First-principles data

Crystal, Case, Theory, Result
gaseous Ge(SH)4, name: tetrakis(sulfanyl)germane, ωB97X-D3(BJ), centre-to-ligand Ge–S distance 2.200 angstrom; smallest S–Ge–S valence angle 102 degrees; widest S–Ge–S angle 113 degrees
second transition state in the aqueous oxidation of the Ge-S bond of GeH2(OH)-SGeH3 (a cluster model of GeS2) by H2O2, "3 further explicit waters, etchant at 1 mol/L, multistep oxidation; at this point: 2 H transfers", B3LYP-D4/C-PCM, d(Ge–S) for the bond to the leaving group 2.400 angstrom; imaginary frequency magnitude 735 cm-1